DFT results

At the DD-RSH-CAM level, a Ba atom occupying an Al lattice site (Ba_Al) in tetragonal GaAlSb₂ (space group P4̄m2, No. 115) (an ordered alloy) shows a distance from the Ba atom to its nearest neighbour, Sb (charge +1) of 3.13 Å, a displacement of the Ba atom from the lattice site (charge +1) of 1.29 Å, a distance from the Ba atom to its nearest neighbour, Sb (charge -1) of 3.16 Å and a displacement of the Ba atom from the lattice site (charge -1) of 1.37 Å.